Simulation summary

rev-vdW-DF2 predicts that the HfBr₄ adsorption complex on fully NH-terminated TiN(111), the NH sitting in the following N layer positions (associative (non-dissociative) adsorption at 1.08 nm⁻²) (remark: an idealized termination) has a minimum Hf-N distance between adsorbate Hf and surface N of 2.27 angstrom.
rev-vdW-DF2 predicts that Hf(HN(CH3)2)(NH2)Cp adsorbed on Hf/N-terminated HfN(100) (remark: the program warned about an electronic state) has a nearest surface N distance from adsorbate Hf of 2.16 angstrom, a shortest Hf_ads–Hf_surf distance of 3.08 angstrom, a nearest surface Hf distance from adsorbate C of 2.59 angstrom, a nearest surface Hf distance from adsorbate H of 2.29 angstrom, a nearest surface Hf distance from adsorbate N of 2.29 angstrom and a maximum Hf-N bond length within the adsorbate of 2.52 angstrom.